Compound & System & Method & Remark & ⟨ICOHP⟩ of N–Ru bonds, added N bound to 3 Ru [eV] & Average N–Ru ICOBI of added N atoms coordinated to 3 Ru \\
\hline
initially bare Ru(10-10), after adsorbing 13.1 N per nm² & 0.92 nm² cell & r2SCAN+rVV10 & a rebuilt layer, which a real surface needn't reach; from a provisional projection; r2SCAN+rVV10's magnetism here may be an artefact & -5.24 & 0.79 \\